crystal; symmetry; system; method; remark; result
the gas-phase dissociative ionization e⁻ + SbH2Ph → SbHPh⁺ + H + 2 e⁻; -; -; CCSD(T)//ωB97X-D3(BJ); not checked against measurements; thermodynamic threshold energy at 0 K 10.13 eV
CH2C(CH2)N* → CH2C(CH)N* + H* on the Al-terminated θ-CuAl2(001) surface; -; -; r²SCAN+rVV10//rev-vdW-DF2; "not checked against measurements; the surface itself rearranges"; ΔE of reaction with adsorbates at infinite separation 1.25 eV
methylated amorphous SiO2 with 2.8 × 10¹⁴ Si-CH3/cm² and 1.4 × 10¹⁴ OH/cm² (SiOCH model); -; "reaction C-H* + RuO4 → C-(RuO4·H)* at a full inhibitor layer of 1,3-dimethylimidazol-2-ylidene (bound by IMe + H* → C5H9N2*; 0.7 per nm²), 1.45 nm² surface unit cell, gas-phase pressure of 10 Pa"; transition-state theory on optB88-vdW//r²SCAN+rVV10; "not checked against measurements; an unconfirmed saddle; one patch of a glass that a learned potential made; the slab may have a lower form; with estimated vibrations"; log10 of the first-order rate constant for reaction of the adsorbed species, in s⁻¹, at 250 °C 1.0
Ta2O5 in the amorphous state; -; one H2O molecule, at the bottleneck of one simulation cell, within a ring of 7 Ta and 7 O, centered 1.98 Å from the nearest atom of the unperturbed glass, shortest contact H···O 1.80 Å; r²SCAN on r²SCAN+rVV10 geometries; "not checked against measurements; a learned potential made the glass; bonds of the glass change; for the intact gas, which may also react with the glass; one of the path's saddles is unconfirmed, so the barrier may be too low; a lower path may be missing"; "permeation activation energy E_P (maximum along the most favorable pathway through the glass, measured from the free gas) 1.20 eV; diffusion activation energy E_D (maximum along the most favourable pathway through the glass, measured from the most stable site) 2.02 eV"
reaction Ru(CH2CHCHCH2)(PhEt)* → Ru(CH2CHCHCH)(PhEt)* + H* on Ru(0001) precovered with 0.6 PhEt per nm²; -; 1.59 nm² cell, PhEt: ethylbenzene; rev-vdW-DF2; this method missed its lab check on clean surfaces' barriers; "activation barrier relative to the adsorbed reactant 0.35 eV; transition-state energy relative to the gas-phase reactant -2.44 eV"
a-Si3N4 surface bearing 4.3 NH2 groups and 4.3 NH groups per nm²; -; "H2O adsorbed on a full inhibitor layer of benzenethiol (bound by PhSH + NH2* → C6H5S* + NH3; 3.4 per nm²), A = 1.16 nm² per cell"; r²SCAN+rVV10; "one patch of a glass that a learned potential made; the slab has a lower form"; "difference in cell dipole moment, after minus before adsorption (positive if its positive end points outward) 0.07 e Å; ZPE correction to E_ads 0.09 eV; harmonic-limit adsorption entropy at 250 °C, 1 bar -146 J/(mol K)"
fluorinated bixbyite In2O3(111), with 3.4 F per nm²; -; reaction In* + PMe3(g) → In(PMe3)* at a top In atom (originally bonded to 3 O and 3 F), 1.78 nm² cell; HSE06-D3(BJ)//r²SCAN+rVV10; "not checked against measurements; a state may be metastable"; reaction energy of the ligand's uptake -1.43 eV
SiO2 on (001) silicon (model 2); -; "O atom (bonded to 2 Si at 1.62 to 1.67 Å with an angle of 119°; 1.4 Å from the defect's centre; 1.3 Å into the Si from the interface) at a regular Si-Si bond with added H and NH2 (charge 0; 0.4 Å into the Si from the interface) in a stack"; HSE06 ΔSCF; "atoms' shifts narrowly missed their lab check; one small model of the interface"; O 1s chemical shift relative to the same atom in the absence of the defect -0.19 eV
4H-SiC; P63mc; interstitial O next to interstitial O, 4H polytype, charge -1, spin 1/2, about C1 symmetry, nucleus: C with 4 Si at 1.86 to 1.90 Å, 2.92 Å from the atom with the most spin; hybrid DFT (HSE06); this charge is never the stable one; "principal ¹³C hyperfine coupling constant of smallest magnitude 6.42 MHz; ¹³C hyperfine tensor eigenvalue with the second-largest absolute value 6.52 MHz; A(¹³C) principal value (largest in magnitude) 16.5 MHz; part of the ¹³C hyperfine constant a_iso due to core-electron spin polarization -3.23 MHz"
free pair of neutral rhodium and lead atoms; -; lowest-energy state found, zero impact parameter, as a function of c.m. collision energy; scalar-relativistic LDA; not checked against measurements; "minimum internuclear distance at a collision energy of 1000 eV 0.753 Å; minimum internuclear distance at a collision energy of 3000 eV 0.553 Å"
the gas-phase dissociation GeHMe⁺ → GeH⁺ + CH3; -; -; ωB97M-V//ωB97X-D3(BJ); not checked against measurements; 0 K dissociation energy 2.02 eV
PtGe2; #58; after r2SCAN structural relaxation, unit cell with c < a < b; r²SCAN with spin–orbit coupling; -; average Fermi velocity 6.06 ×10⁵ m/s
reaction Al(iPr-amd)Cl* → AlCl* + iPr-amd* on Al/Co-terminated CoAl(110); -; iPr-amd: N,N'-diisopropylacetamidinate; rev-vdW-DF2; -; "breaking Al-N bond distance at the TS 2.63 Å; imaginary frequency of the transition state (magnitude, rigid slab) 147 cm⁻¹; net atomic Bader charges summed over the adsorbate in the transition state 0.00 e; ZPE difference between transition state and initial state -0.04 eV"
lone Y atom on free-standing graphene with a triangular tetravacancy (central C and its three neighbours missing) singly H-terminated at its 6 rim sites; -; -; RPBE on r²SCAN+rVV10 geometries; the same calculation in r2SCAN+rVV10 missed its lab check; "E_ads at the most favorable site, referenced to the isolated atom, positive for binding 2.83 eV; transition-state energy for penetration relative to the free atom -2.24 eV; energy relative to an adatom on the pristine sheet at its deepest site -1.88 eV; ΔE_TS for passing through the sheet (ref. adatom on pristine sheet) -1.29 eV"
HfO2; P42/nmc; interstitial C; hybrid DFT (HSE06); -; "distance between C and its nearest neighbor O in the +4 charge state 1.37 Å; distance between C and its nearest neighbor O in the +2 charge state 1.29 Å; distance between C and its nearest neighbor O in the 0 charge state 1.41 Å"
dissociation of adsorbed MoF6 into adsorbed MoF5 and F on H-precovered Mo(321) (10.8 H atoms per nm²); -; in-plane cell area 1.11 nm²; harmonic transition-state theory on optB88-vdW//rev-vdW-DF2; "the same calculation in rev-vdW-DF2 missed its lab check on clean surfaces' barriers; an adsorbed state may be short-lived; a ligand has nearly left the adsorbed molecule; may be too fast, as any rise to the separated fragments isn't counted; further bonds break past the saddle"; "log₁₀ of the forward rate constant k_f (s⁻¹) at 200 °C 12.4; log₁₀ of the forward rate constant k_f (s⁻¹) at 300 °C 12.4; log₁₀ of the forward rate constant k_f (s⁻¹) at 400 °C 12.5"
adsorbate-free Si(100) with buckled Si-Si dimers in a p(2×2) arrangement; -; "N atom (bonded to 2 C and Zr; one of 2 alike) of intact adsorbed Zr(NMe2)4, surface coverage 0.85 nm⁻²"; r²SCAN ΔSCF on r²SCAN+rVV10 geometries; its lab check passed, but had no case like this; binding energy E_b of the nitrogen 1s level with respect to the vacuum level of the surface without adsorbates (calibrated to one measured line) 403.03 eV
amorphous AlF3; -; reaction Al* + 3 F* + 2 HCOOH(g) → Al vacancy + AlF(HCOO)2(g) + 2 HF(g) at a top Al atom (originally bonded to 5 F), 1.39 nm² cell; ωB97M-V//r²SCAN+rVV10; "r2SCAN+rVV10 missed its lab check on which materials etch; one site of one small amorphous model"; overall ΔE per removed atom 3.98 eV
pyrite-type PtBi2; Pa-3; r2SCAN structure; r²SCAN + Boltzmann transport with a constant mean free path; "not checked against measurements; without dispersion, so weakly bound layers or chains may lie too far apart"; "orbital magnetoresistance with the field perpendicular to the current (three-axis average, field × mean free path = 100 T nm) 4.4 %; orbital magnetoresistance with the field perpendicular to the current (three-axis average, field × mean free path = 1000 T nm) 140 %; orbital LMR at B × MFP = 100 T nm (mean of three axes) 1.8 %; orbital LMR at B × MFP = 1000 T nm (mean of three axes) 28 %"
cleavage of the W(OH)–Cl bond in gas-phase WCl(OH); -; -; CCSD(T)//ωB97X-D3(BJ); "not checked against measurements; a ground state's spin is unsure"; D_0 4.77 eV
third transition state of H3PO4 attack on the silicon nitride model cluster Si(NH2)3-NHSiH3 in aqueous solution (Si–N cleavage pathway); -; "3 further explicit waters, etchant at 1 mol/L, associative path; at this point: 2 H transfers"; ωB97M-V/SMD//B3LYP-D4; -; "Si-N Wiberg bond order (bond to the leaving group) 0.60; IAO atomic charge at the Si centre 1.75 e; intrinsic atomic orbital (IAO) charge of the departing nitrogen -1.06 e"
an isolated pair of neutral F and Ta atoms; -; lowest electronic state found, head-on collision, by centre-of-mass energy; scalar-relativistic ωB97M-V; not checked against measurements; "minimum internuclear distance at a collision energy of 300 eV 0.692 Å; minimum internuclear distance at a collision energy of 1000 eV 0.4923 Å; minimum internuclear distance at a collision energy of 3000 eV 0.3367 Å"
W2B; #140; geometry optimized at the r²SCAN level; HSE06 + Boltzmann transport with a constant mean free path; "not checked against measurements; the lattice has imaginary phonons at 295 K in one or more functionals"; "orbital magnetoresistance with the field perpendicular to the current (three-axis average, field × mean free path = 100 T nm) 1.6 %; orbital magnetoresistance with the field perpendicular to the current (three-axis average, field × mean free path = 1000 T nm) 38 %; orbital LMR at B × MFP = 100 T nm (mean of three axes) 0.50 %; orbital LMR at B × MFP = 1000 T nm (mean of three axes) 12 %"
amorphous In-Ga-Zn oxide (In:Ga:Zn = 4:2:3); -; "O atom (bonded to 3 In and 1 Zn; 3.31 Å from the defect) at an O vacancy (charge 0; the missing O was bonded to 4 In; nearest metals In at 2.2 Å, In at 2.2 Å, In at 2.4 Å, In at 2.4 Å and In at 3.1 Å)"; LAK on r²SCAN geometries; "such values missed their lab check; a learned potential made the glass"; nuclear quadrupole coupling constant C_Q of ¹⁷O 2.28 MHz
bare W(110); -; N atom (bonded to 4 W of the surface) of adsorbed atomic N, coverage 0.88 per nm²; r²SCAN ΔSCF on r²SCAN+rVV10 geometries; not checked against measurements; "N 1s binding energy shift relative to N bonded to 3 H in gas-phase NH3, with the work function of the adsorbate-free surface added -3.92 eV; initial-state contribution to ΔCEBE(N 1s) w.r.t. N bonded to 3 H in an isolated NH3 molecule, with the work function φ of the adsorbate-free slab added 1.71 eV; screening contribution to the N 1s binding energy shift with respect to N bound to 3 H in gaseous NH3, with the work function of the adsorbate-free surface added -5.63 eV"
electron-induced loss of a singly charged fluorine cation from gas-phase FeF(CO)2 leaving neutral Fe(CO)2 and 2 free electrons; -; -; ωB97M-V//ωB97X-D3(BJ); "not checked against measurements; the double hybrid and the other functionals disagree; a ground state's spin is unsure"; thermodynamic threshold energy at 0 K 22.53 eV
a-In-Ga-O (cation ratio In:Ga = 1:1); -; "In atom (neighbours O at 2.09, 2.14, 2.14, 2.18 and 2.24 Å; nearest metal In at 3.05 Å; 2.13 Å from the defect) at an O vacancy (charge +2; the missing O was bonded to 2 In and 1 Ga; nearest metals In at 2.1 Å, Ga at 2.5 Å, In at 2.6 Å, In at 3.2 Å and In at 3.3 Å)"; DFT (r2SCAN); "such values missed their lab check, which had only other elements; a learned potential made the glass; includes a lasting rearrangement of the glass"; "quadrupole coupling constant C_Q of ¹¹⁵In 242 MHz; EFG asymmetry parameter η 0.20"
monocation [Cu(HO2)(H2O)4]⁺ in water solution; -; "square pyramidal, doublet, ligand bound by 1 O, protonated at O; ligand, in any protonation state: peroxide"; B3LYP-D4/C-PCM with 12 explicit outer waters; -; "average Cu–O bond distance to the ligand 1.952 Å; d_avg(Cu–OH₂) 2.104 Å; number of H-bonds donated by the solute to the outer waters 8; number of H-bonds accepted by the solute from the outer waters 3"
C; Fd-3m; O on C's site next to O on C's site, charge -2, atom: C with 3 C at 1.45 to 1.47 Å, 2.2 Å from the defect; PBEsol ΔSCF on r²SCAN geometries; such values missed their lab check; C 1s core-level shift (CLS) referenced to the ideal bulk crystal -5.31 eV
amorphous In-Ga-Zn oxide (In:Ga:Zn = 2:1:1); -; O atom (neighbours In at 2.05 Å (which has 4 O), Zn at 2.10 Å (5 O), In at 2.24 Å (6 O), In at 2.29 Å (6 O)), defect-free, quenched sample 3; HSE06 ΔSCF on r²SCAN geometries; "not checked against measurements; a learned potential made the glass"; O 1s XPS binding energy shift vs. the mean over O atoms in the defect-free film -0.14 eV
aqueous cleavage of the Si-Si bond of Si(AsH2)(SiH3)(OH)-SiH3 (a cluster model of silicon with arsenic) by OH⁻; -; 3 additional explicit water molecules, 1 M etchant, associative mechanism; PBE0-D3(BJ)/SMD//B3LYP-D4; "this method missed its lab check; the change with temperature is unreliable"; log10 of the pseudo-first-order Eyring rate constant per bond in s⁻¹ at 80 °C and 1 mol/L etchant 3.5
amorphous InGaZnO4 with 6.9 OH per nm²; -; "band of the torsion of OH bonded to Ga (mixed with the bend of OH bonded to two Zn; 2 modes per cell), 1.2 nm² cell"; DFT-PBEsol; "such values missed their lab check in r2SCAN+rVV10; one small patch, and a learned potential made the glass"; intensity-weighted band center in the harmonic approximation 550 cm⁻¹